DFT results

compound & symmetry & case & method & result \\
\hline
orthorhombic In$_{5}$La$_{2}$Ni$_{4}$ & No. 69 & - & r2SCAN meta-GGA & La 5d electron count per atom (filled states) 2.1; lanthanum 5d band centre (filled states only, Fermi level at zero) -2.13 eV; La 4f electron count per atom (filled states) 0.2; lanthanum 4f band centre (filled states only, Fermi level at zero) -1.39 eV; Ni 3d electron count per atom (filled states) 8.9; nickel 3d band centre (filled states only, Fermi level at zero) -1.62 eV \\
tetragonal In$_{3}$La$_{2}$MgZn$_{4}$ & No. 115 & - & r2SCAN meta-GGA & ratio of absorption cross-section to particle volume for a small sphere suspended in water at wavelengths of 400 to 700 nm 15 μm²/μm³; ratio of absorption cross-section to particle volume for a small sphere suspended in water at wavelengths of 700 to 1350 nm 5.6 μm²/μm³ \\
trigonal Ba$_{3}$In$_{2}$O$_{9}$Pa & No. 164 & - & r2SCAN meta-GGA & plasma frequency 1.13 eV; square root of the mean-square Fermi velocity 1.66 ×10⁵ m/s; bulk resistivity × electron mean free path 72.6 ×10⁻¹⁶ Ω m²; ω$_{p}$,min 0.98 eV; maximum Drude plasma frequency 1.20 eV; best-axis ρλ 65.7 ×10⁻¹⁶ Ω m² \\
Ge2Sb2Se5 & P-3m1 & - & r²SCAN+rVV10 & elastic tensor component C$_{11}$ 85.3 GPa; elastic tensor component C$_{12}$ 27.7 GPa; elastic tensor component C$_{13}$ 20.0 GPa; elastic tensor component C$_{33}$ 31.7 GPa; elastic tensor component C$_{44}$ 23.2 GPa; elastic tensor component C$_{14}$ -12.2 GPa \\
triclinic C$_{16}$H$_{19}$BrN$_{2}$O & No. 2 & - & r²SCAN+rVV10 & N 2p electron count per atom (filled states) 3.1; mean energy of the filled nitrogen 2p states measured from the valence band edge -5.27 eV; Br 4p electron count per atom (filled states) 5.0; mean energy of the filled bromine 4p states measured from the valence band edge -3.30 eV \\
tetragonal MnNbSi & No. 129 & - & r2SCAN meta-GGA & Nb 4d electron count per atom (filled states) 4.4; niobium 4d band centre (filled states only, Fermi level at zero) -2.56 eV; Mn 3d electron count per atom (filled states) 5.9; manganese 3d band centre (filled states only, Fermi level at zero) -2.12 eV; Si 3p electron count per atom (filled states) 3.0; silicon 3p band centre (filled states only, Fermi level at zero) -3.76 eV \\
orthorhombic Ga$_{2}$InSn & No. 59 & Sn-119 Moessbauer spectrometry & r2SCAN meta-GGA & δ(Sn) relative to CaSnO$_{3}$ or SnO$_{2}$ 2.51 mm/s; nuclear quadrupole splitting of Sn -0.78 mm/s; EFG V$_{zz}$ (Sn) 9.16 ×10²¹ V/m²; EFG asymmetry parameter η at the Sn site 0.40 \\
BaPbCd2F8 & I-4m2 & - & r2SCAN meta-GGA & Cd 4d electron count per atom (filled states) 10; mean energy of the filled cadmium 4d states measured from the valence band edge -6.04 eV; F 2p electron count per atom (filled states) 5.7; mean energy of the filled fluorine 2p states measured from the valence band edge -2.57 eV \\
rhombohedral Co$_{2}$CuGaSc$_{4}$ & No. 166 & - & r2SCAN meta-GGA & unscreened Drude ħω_p 3.82 eV; smallest principal Drude plasma energy ħω_p 3.53 eV; lowest-energy plasmon 13.64 eV; solar absorptance of an opaque sample 47 %; luminous transmittance of a 10 nm thick film 32 %; hyperbolic window width 0.00 eV \\
trigonal Au$_{2}$Mg$_{6}$Rh & No. 164 & - & r2SCAN meta-GGA & D(E$_{F}$) with spin-orbit interaction 0.34 per eV per atom \\
monoclinic MgO$_{6}$P$_{2}$ & No. 15 & - & r2SCAN meta-GGA & elastic tensor component C$_{44}$ 58.6 GPa; elastic tensor component C$_{55}$ 54.1 GPa; elastic tensor component C$_{66}$ 59.2 GPa; elastic tensor component C$_{15}$ 7.4 GPa; elastic tensor component C$_{25}$ -7.3 GPa; elastic tensor component C$_{35}$ -28.5 GPa \\
orthorhombic Au$_{8}$InMg$_{2}$ & No. 71 & - & r2SCAN meta-GGA & lightness (L*) 90; a* (CIELAB colour) -1; b* 6; CIELAB chroma 6 \\
orthorhombic AlCsPbSe$_{3}$ & No. 63 & - & r²SCAN+rVV10 & EFG V$_{zz}$ (Cs) 4.88 ×10²¹ V/m²; EFG asymmetry parameter η at the Cs site 0.83; Cs quadrupolar coupling constant C$_{Q}$ (absolute value) 0.405 MHz; highest Cs NQR frequency 0.080 MHz; EFG V$_{zz}$ (Pb) 14.5 ×10²¹ V/m²; EFG asymmetry parameter η at the Pb site 0.07 \\
orthorhombic CaS$_{3}$Sr$_{2}$ & No. 71 & - & HSE06 hybrid DFT & theoretical energy gap 3.4 eV \\
monoclinic CaGeI$_{4}$ & No. 12 & - & r²SCAN+rVV10 shifted to the HSE06 gap & n(589 nm) nearly ⊥ bc 2.45; principal index of refraction at λ = 589 nm with vibration direction 6° from c 2.50; RI at 589 nm (along b) 2.57 \\
Hf4Co2AsP & Pm & - & r2SCAN meta-GGA & As 4p electron count per atom (filled states) 3.8; arsenic 4p band centre (filled states only, Fermi level at zero) -4.41 eV; P 3p electron count per atom (filled states) 3.8; phosphorus 3p band centre (filled states only, Fermi level at zero) -4.53 eV \\